crystal, symmetry, system, theory, remark, theoretical band gap E_g [eV]
YSc3Sb3Te, "Immm, no. 71", "Immm configuration, 50% heteroatomic pairs", DFT-r2SCAN, -, 0.00
C22H18N2O2S4, "P21/c, no. 14", under an applied pressure of 2 GPa, HSE06+D3(BJ), doubtful: the cell isn't fully relaxed, 1.95
BaPbRu2O6, "P3m1, no. 156", -, MS-B86bl, -, 0.00
Zn3Cu3S5Se, P1, -, DFT-HSE06, -, 0.00